RPBE gives Co on Si's site in RhSi (Pnma) a m_loc(Co defect), sign relative to the total moment of the cell of 1.95 μ_B.

RPBE gives off-center Co on the Sc site in Al3Sc (Pm-3m) (remark: it's magnetic in only some functionals) a m_loc(Co defect), sign relative to the total moment of the cell of 0.00 μ_B.

RPBE gives a cobalt-on-silicon substitution (Co_Si) in VSi2 (P6222) (remark: it's magnetic in only some functionals) a m_loc(Co defect), sign relative to the total moment of the cell of 0.92 μ_B.